Computed values

Formula, Symmetry, Case, Theory, Largest ratio of power factor to scattering time at 300 K [×10¹⁰ W/(m K² s)], Largest ratio of power factor to scattering time at 600 K [×10¹⁰ W/(m K² s)], Largest ratio of power factor to scattering time at 900 K [×10¹⁰ W/(m K² s)]
Zn4TeSe2S, "I-42m, #121", positive charge carriers (holes), r²SCAN + SOC, 7.0, 23, 45